First-principles data

Ta substituting for Sr in SrHgPb in Cmc21 (1 in 8) was studied in r²SCAN, where its unit-cell edge length a equals 5.014 Å, its lattice parameter b equals 8.844 Å, its lattice constant c equals 8.198 Å, its average distance from the dopant site to its 14 nearest neighbors equals 3.603 Å and its ΔV_atom/V_atom equals -0.773 %.
Within r²SCAN, a S-on-Cl substitution in Cs2NaFeCl6 in #139 (1/18 substitution) is found to have a unit-cell edge length a of 7.318 Å, a lattice constant c of 10.36 Å, a mean shortest interatomic distance from the doping site of 2.070 Å and a ΔV_atom/V_atom of -0.316 %.
Within r²SCAN, In2B2As3Sb in #8 is found to have a unit-cell edge length a of 12.94 Å, a lattice parameter b of 3.815 Å and a lattice constant c of 7.030 Å.
An In-on-Sb substitution in cubic Ti3Sb (1/8 substitution) was studied in r²SCAN, where its unit-cell edge length a equals 5.212 Å, its average distance from the dopant site to its 12 nearest neighbors equals 2.944 Å and its ΔV_atom/V_atom equals 0.262 %.
Within r²SCAN, ZrCuAl2 in #123 is found to have a unit-cell edge length a of 4.044 Å and a lattice constant c of 3.966 Å.
Within r²SCAN, Ta2Co2Al in P4/mbm is found to have a unit-cell edge length a of 6.817 Å, a lattice constant c of 3.063 Å, a density ρ of 11.82 g cm⁻³, a mean NN distance of 2.504 Å and a separation of the closest pair of atoms of 2.461 Å.
An Y-on-Hf substitution in Hf2V3Rh in #166 (1/8 substitution) was studied in r²SCAN, where its unit-cell edge length a equals 5.155 Å, its lattice constant c equals 12.79 Å, its average distance from the dopant site to its 16 nearest neighbors equals 3.101 Å and its ΔV_atom/V_atom equals 1.484 %.
Te substituting for Nb in tetragonal YNbO4 in I41/a (1 in 10) was studied in HSE, where its unit-cell edge length a equals 5.196 Å, its lattice constant c equals 11.00 Å, its average distance from the dopant site to its 4 nearest neighbors equals 1.937 Å and its ΔV_atom/V_atom equals 0.512 %.